Q: What does PBEsol on HSE06 geometries give for La_Zr-Ga_Zr in monoclinic zirconia (P2_1/c) (charge -1, spin 1/2, about C1 symmetry, nucleus: Zr with 7 O at 2.07 to 2.22 Å, 2.18 Å from the atom with the most spin) (remark: this charge is never the stable one; the isotropic part lacks core polarization)?
A: The ⁹¹Zr anisotropic hyperfine coupling constant b (A∥ = a + 2b) is 0.24 MHz.